crystal & symmetry & system & theory & remark & surface energy [J/m2] \\
\hline
tetragonal Cu$_2$IrRe$_2$RhS$_8$ (101) & I-4 & - & DFT (r2SCAN) & may be polar & 1.0 \\
orthorhombic GaH$_2$Nb$_{10}$Sn$_7$V$_{14}$ (010) & Pmmm & - & DFT (r2SCAN) & - & 1.9 \\
tetragonal CdNi$_3$Zn$_4$ (101) & I-42m & spin polarization neglected & r2SCAN+rVV10 & perhaps lowered by a distortion & 0.3 \\
Heusler Rh2MnGe & Fm-3m & (221) surface & DFT (r2SCAN) & - & 1.8 \\
KHgAs & P63/mmc & (11-24) surface & r2SCAN+rVV10 & - & 0.5 \\
WSi2B2 & Aea2 & (100) surface & DFT (r2SCAN) & - & 1.8 \\
tetragonal CaPd$_4$Si$_2$ (211) & P4$_2$/mnm & - & DFT (r2SCAN) & - & 1.3 \\
C40 vanadium disilicide (0001) & - & - & DFT (r2SCAN) & - & 2.1 \\
monoclinic AsO$_5$Sb (11-2) & C2/c & - & DFT (r2SCAN) & - & 1.0 \\
Fe3Co4 & I4/mmm & (107) surface & DFT (r2SCAN) & - & 2.7 \\
chalcopyrite zinc silicon phosphide (101) & - & - & DFT (r2SCAN) & - & 1.1 \\
rhombohedral N$_2$WZn (0001) & R3m & - & DFT (r2SCAN) & may be polar & 1.7 \\